Calculated properties

formula	symmetry	system	theory	mean atomic volume [Å³ per atom]
orthorhombic Al$_5$P$_3$As$_2$	Imm2	at a pressure of 4 GPa	hybrid DFT (HSE06)	20.5
monoclinic TiSrF$_5$	C2/c	at a pressure of 4.5 GPa	r2SCANh	13.1
tetragonal Cd$_3$Se$_2$Te	I$\bar{4}$m2	-	DFT-PBEsol	30.0
cubic PtCu$_2$	Fd$\bar{3}$m	-	rMS-RPBEl	12.5